DFT results

low-density amorphous InGaZnO4 (mass density 4.75 g/cm³) containing an H_i defect
functional: r²SCAN + transition-state theory
remark: a learned potential made the glass; the activation energy is too high, to judge by measurements
standard deviation over samples of the activation energy of the defect's diffusivity at charge +1, 100 to 400 °C: 0.21 eV